With DFT-PBEsol, we obtain for the band of the torsion of OH bonded to Hf (one mode per cell) at the reacting site before the step Hf-O-H* + SiH(NMe2)3 → Hf-O-SiH(NMe2)2* + HNMe2 (earlier: HfCl4 binds at O-H and loses Cl as HCl, then H2O replaces the grafted group's Cl with OH, releasing HCl (three times)) on α-cristobalite SiO2(101) with a single-silanol density of 4.9 nm⁻² (A_cell = 1.6 nm²) (remark: not checked against measurements; less sure, as it couples to atoms that were held; rough, from few k-points) an integrated IR absorption intensity per cell, summed over both in-plane polarisations of 9.2 km/mol.